Simulation summary

At the PET-MAD-S 1.6 (machine-learned potential) level, HfZr2Co3Zn3In3 (Imm2, No. 44) (+1% equibiaxial strain in (001)) shows a mean atomic volume of 16 Å³/atom.
At the GGA-PBEsol level, ordered In0.4Al0.6As (I-4m2, No. 119) (P = 1 GPa) (remark: without LO-TO splitting) shows a highest phonon wavenumber at q = 0 (without LO–TO splitting) of 370 cm-1.
According to HSE, ordered BaMg0.5Cd1.5Sb2 (C222, No. 21) has a transverse elastic wave velocity in the polycrystal of 1.551 km s⁻¹ and a Debye temperature from elastic constants of 164.7 K.
At the r²SCAN level, half-Heusler TaFeSb (F-43m) shows a theoretical direct band gap of 1.717 eV.
According to GGA-PBEsol, ordered Cd0.25Hg0.75Te (I-42m, No. 121) has a mean atomic volume of 34 Å³/atom.
According to r²SCAN, MgPd5 (Cmmm, No. 65) (+2.4% equibiaxial strain in (001)) has a cell length a of 3.953 Å, a cell parameter along the b axis of 12.15 Å, a lattice parameter c of 3.804 Å, a ρ of 10.11 g cm⁻³, a mean nearest-neighbour distance of 2.743 Å and a shortest Pd–X distance (X in the first shell) of 2.743 Å.
At the HSE level, RbVTe3 (C2221, No. 20) shows a density of states N(E) averaged over approximately EF ± 0.2 eV of 0.164 states/eV per atom.
According to GGA-PBEsol, Ti2VC (P63/mmc, No. 194) has a bulk modulus of 160 GPa.
According to r²SCAN+D4, BaCa3SbTe2Cl (Immm, No. 71) has a mh* (harmonic average over directions) of 0.359 m_e.
At the r²SCAN level, ZnIn4P4Se (R3m, No. 160) (remark: without LO-TO splitting) shows a highest phonon wavenumber at q = 0 (without LO–TO splitting) of 355 cm-1.
According to r²SCAN, PbZnO2 (Pnma) (at 8 GPa) (remark: without LO-TO splitting) has a highest phonon wavenumber at q = 0 (without LO–TO splitting) of 560 cm-1.
At the r²SCAN level, BaCa2Br6 (P-31m, No. 162) shows a lowest optical phonon frequency at Γ (imaginary shown as negative) of 24.42 cm-1.